Simulation summary

rutile-phase TiO$_2$ containing 2 Al in place of Ti and 1 vacant O site per 16 formula units, lowest arrangement found, (101) film strained 50% of the way to the lattice of IrO2, space group Cm, the ideal rutile cell's axes, single domain at 0 K and fixed strain by LDA (remark: the same calculation in r2SCAN+rVV10 missed its lab check; the rutile cell can't hold a distortion that may lower it; functionals give different space groups; for one orientation of the dopants; the cell is polar, so this may be a frozen ferroelectric's response; undoped rutile TiO2 comes out much too soft) => min. principal dielectric constant (static) 59.2, middle principal value of the diagonalised static permittivity tensor 94.8, largest principal static dielectric constant 386
rutile-type TiO$_2$ with 1 substitutional Al on the Ti sublattice and 1 interstitial H per 8-formula-unit cell, most stable configuration considered, (110) epilayer with 0% biaxial strain, P1 symmetry, undistorted rutile axes ordered so that a ≤ b, one domain, fixed cell, 0 K by LDA (remark: the same calculation in r2SCAN+rVV10 missed its lab check; the cell is polar, so this may be a frozen ferroelectric's response; undoped rutile TiO2 comes out much too soft) => min. principal dielectric constant (static) 73.1, middle principal value of the diagonalised static permittivity tensor 122, largest principal static dielectric constant 160